Calculated properties

compound; space group; theory; density of states within about 0.2 eV of the Fermi level [states/eV per atom]; shear modulus (Hill average) [GPa]; Young's modulus (Hill average) [GPa]; elastic constant C11 [GPa]; elastic constant C12 [GPa]; elastic constant C13 [GPa]
CuAu2AsTe4; I-42m; DFT-PBEsol; 0.471; 13.09; 36.62; 72.60; 53.39; 55.64